Computed values

PET-OMat-S (machine-learned potential) gives MnCoPt6 (space group P4mm) an incompressibility of 202 GPa.
SevenNet-0 (machine-learned potential) gives PtPd7Si4 (space group Pmm2) an E_f of -0.62 eV atom⁻¹.